According to RPBE, interstitial O at the coincidence interface of tetragonal MoSi2(110) with Ru(0001) (one solute atom per 1.24 nm², matched at 7:19 surface cells, rotated by 4.2°, Ru strained by 1.6% and 1.3%) (remark: the same calculation in r2SCAN missed its lab check; an idealized interface, with no sites tried inside the Ru; the conductor would break within itself first) has a Rice-Wang change in work of separation per solute atom, solute on the Ru fracture surface (negative if embrittling) of -2.88 eV.

At the HSE06+rVV10 on r²SCAN+rVV10 geometries level, one Nb atom on a free-standing trigonal-prismatic (1H) MoS2 monolayer lacking one S atom in the upper face and the S atom directly beneath it (remark: the same calculation in r2SCAN+rVV10 missed its lab check) shows an Eb at the lowest-energy site, relative to the free atom (positive = bound) of 5.84 eV, a transition-state energy for penetration relative to the free atom of -2.43 eV, a relative energy of the deepest site (zero: adatom on pristine sheet) of -3.15 eV and a saddle-point energy for permeation through the sheet, relative to an adatom on the pristine sheet of 0.26 eV.

At the PBEsol level, a W vacancy in a stack of amorphous Al2O3 between W(110) electrodes with 6.2 more O per nm² (in the electrode's outer plane at interface 1, at a site bonded to 2 O + 6 W, 8.8×10¹³ per cm²) (remark: one site in one model; includes a wider rearrangement of the stack; not checked against measurements) shows a formation energy at the electrode's Fermi level (against bcc W) of 1.37 eV.

At the r²SCAN+rVV10 level, an N atom (in C12H33HfN4; bonded to 2 C and Hf; accepting an H bond from O; one of 3 alike) of reacted Hf(NEtMe)4 (turned into C12H33HfN4 (with H from the slab, on O)) on (2×1)-reconstructed Si(100) surface with one Si–OH and one Si–H per dimer, all Si–OH on the same side of the row (coverage 0.42 per nm²) (remark: other products may be lower) shows a length of the N–C bond of 1.46 Å, a length of the N–Hf bond of 2.12 Å, an accepted H-bond length (H···acceptor, O donor) of 1.74 Å and a height h above the top non-H atom of the adsorbate-free slab of 2.1 Å.